Computed values

At the BEEF-vdW level, thallium on the indium site (site 2 of 3) in Ag1 Ba2 In4 Pd3 (C222) (1 in 12) shows a N(E) within ~0.4 eV of EF of 0.598 states/eV per atom.
At the HSE06 hybrid DFT level, arsenic on the germanium site (9-fold site) in Ge3 Sr5 (I4/mcm) (1 in 12) shows a N(E) within ~0.4 eV of EF of 0.207 states/eV per atom.
At the HSE06 hybrid DFT level, NbMo15 (Pm-3m) shows a N(E) within ~0.4 eV of EF of 0.432 states/eV per atom.
At the GFN1-xTB (tight binding) level, tellurium on the selenium site in Se1 Ti1 (P-6m2) (1 in 18) shows a N(E) within ~0.4 eV of EF of 3.232 states/eV per atom.
According to WC, C7 Hf2 Nb2 Ti3 (R-3m) has a N(E) within ~0.4 eV of EF of 0.225 states/eV per atom.
At the DFT-LDA level, B2 Ni7 Sc3 (C2/m) shows a N(E) within ~0.4 eV of EF of 0.613 states/eV per atom.
At the LDA+SOC level, Ba1 Ca1 Ga2 Zn2 (P-3m1) shows a N(E) within ~0.4 eV of EF of 0.514 states/eV per atom.
At the v2-sregTM level, scandium on the strontium site in O6 Sr2 Ta1 Ti1 (Fm-3m) (1 in 8) (remark: doubtful: the cell's symmetry or starting geometry may have kept it from a lower structure) shows a N(E) within ~0.4 eV of EF of 0.366 states/eV per atom.
According to vdW-DF-C09, Y4As2PSb (Cmmm) has a N(E) within ~0.4 eV of EF of 0.147 states/eV per atom.
At the DFT (PBEsol) level, a neutral Sc vacancy in ScCu4P2 (P42/mnm) (28-atom cell) shows a N(E) within ~0.4 eV of EF of 0.269 states/eV per atom.
At the optPBE-vdW level, mercury on the indium site in Au3 In1 Pd1 (C2/c) (1 in 6) shows a N(E) within ~0.4 eV of EF of 0.298 states/eV per atom.
According to DFT-LDA, Ag1 Sb1 Se3 (C2/m) has a N(E) within ~0.4 eV of EF of 0.418 states/eV per atom.
According to HSE06 hybrid DFT, chromium on the tantalum site in 1T-TaS2 (P-3m1) (25% Cr) has a N(E) within ~0.4 eV of EF of 0.249 states/eV per atom, a spin polarisation near the Fermi level of 1.02 %, a M_tot per cell of 2.327 Bohr magnetons and a max. atomic spin moment ms of 2.834 Bohr magnetons.
At the r2SCAN meta-GGA level, zinc on the germanium site in Ge1 Mn2 (P63/mmc) (1 in 12) shows a N(E) within ~0.4 eV of EF of 0.609 states/eV per atom, a spin polarisation near the Fermi level of -28.75 %, a M_tot per cell of 77.94 Bohr magnetons and a max. atomic spin moment ms of 3.479 Bohr magnetons.
According to SOGGA, Al6 Co3 Ni1 W6 (P-6) has a N(E) within ~0.4 eV of EF of 0.750 states/eV per atom.
According to HSEsol, a neutral Au vacancy (next to 3 Al, 3 Au and 3 Ga) in Au3GaAl2 (P21/m) (24-atom cell) has a N(E) within ~0.4 eV of EF of 0.246 states/eV per atom.
According to HISS, Pd1 W31 (Fm-3m) has a N(E) within ~0.4 eV of EF of 0.305 states/eV per atom.
According to r2SCAN meta-GGA, In2 Ni1 Y1 (Cmcm) has a N(E) within ~0.4 eV of EF of 0.440 states/eV per atom, a G_VRH of 46.06 GPa, an E_VRH of 117.8 GPa, a Poisson's ratio (Hill) of 0.279, a longitudinal wave velocity of the polycrystalline aggregate of 4.446 km/s and a vt (polycrystal) of 2.461 km/s.
At the HSE06 hybrid DFT level, a neutral palladium vacancy in Au3 Pd1 (Pmm2) (32-atom cell) shows a N(E) within ~0.4 eV of EF of 0.250 states/eV per atom.
According to WC, C4 Nb3 Ta1 (Pm-3m) has a N(E) within ~0.4 eV of EF of 0.349 states/eV per atom.
According to r2SCAN meta-GGA, Ba2 Pd9 Sr1 (C2/m) has a N(E) within ~0.4 eV of EF of 0.640 states/eV per atom.
At the WC level, Ti2In5 (P4/mbm) shows a N(E) within ~0.4 eV of EF of 0.680 states/eV per atom.
At the HISS level, N4 Nb1 Ti1 W2 (Amm2) shows a N(E) within ~0.4 eV of EF of 0.215 states/eV per atom.
At the HSE06 hybrid DFT level, Zr4AsSeS4 (Cm) shows a N(E) within ~0.4 eV of EF of 0.342 states/eV per atom.
At the rVV10 level, P substituting for Sb (3-fold site) in Sb2AsSe2 (C2/m) (1 in 12) shows a N(E) within ~0.4 eV of EF of 0.100 states/eV per atom.
According to DFT (PBEsol), manganese on the vanadium site in Cl6 Cs2 K1 V1 (Fm-3m) (1 in 4) (remark: doubtful: the average over energy may be far from the value at the Fermi level itself, and can even change the other way) has a N(E) within ~0.4 eV of EF of 0.380 states/eV per atom.
At the rev-vdW-DF2 level, bromine on the sulfur site in Cu2 S1 Te1 (P4mm) (25% Br) shows a N(E) within ~0.4 eV of EF of 0.565 states/eV per atom.
According to N12, a neutral Al-on-Ga antisite in Ti2Mn2Rh2GaAl (P-4m2) (32-atom cell) has a N(E) within ~0.4 eV of EF of 0.959 states/eV per atom, a spin polarisation near the Fermi level of -67.20 %, a M_tot per cell of 7.374 Bohr magnetons and a max. atomic spin moment ms of 1.234 Bohr magnetons.
At the DFT (PBEsol) level, a neutral oxygen interstitial defect in C1 Ni6 Zn2 (P4/mmm) (36-atom cell) (remark: doubtful: the average over energy may be far from the value at the Fermi level itself, and can even change the other way) shows a N(E) within ~0.4 eV of EF of 0.585 states/eV per atom.
According to OFR2, Ge substituting for In in Mg3In (P63/mmc) (1 in 12) has a N(E) within ~0.4 eV of EF of 0.427 states/eV per atom.
According to r2SCAN meta-GGA, Y2ZnGe (C2/m) has a N(E) within ~0.4 eV of EF of 0.491 states/eV per atom, a G_VRH of 35.03 GPa, an E_VRH of 90.42 GPa, a Poisson's ratio (Hill) of 0.291, a longitudinal wave velocity of the polycrystalline aggregate of 4.495 km/s and a vt (polycrystal) of 2.442 km/s.
At the DFT (PBEsol) level, calcium on the strontium site in Rh3 Sn1 Sr2 (R-3m) (1 in 8) shows a N(E) within ~0.4 eV of EF of 0.662 states/eV per atom.